Calculated properties

Crystal; Symmetry; Theory; Calculated widest gap near the Fermi level [eV]; Calculated gap between filled and empty levels [eV]
antifluorite CMg2; -; DD-r2SCANH; 1.719; 1.719
BPSe4; I-4; HSE06; 2.039; 2.039